First-principles data

At the HSE06 level, B on C's site near the interface of SiO2 on the polar faces of 4H-SiC (1.3 Å into the 4H-SiC from interface 1, the Si face, (0001), of 4H-SiC against SiO2, at a site bonded to 4 Si) (remark: one site in one model; this method missed its lab check) shows a vertical level above valence band of 4H-SiC (charge 0 to -1) of 1.21 eV, a relaxation energy after the vertical transition (charge 0 to -1) of 0.54 eV, a vertical level above valence band of 4H-SiC (charge -1 to 0) of 0.24 eV, a relaxation energy after the vertical transition (charge -1 to 0) of 0.43 eV and a mass-weighted displacement ΔQ between the charge states (0/-1) of 1.2 amu^½ Å.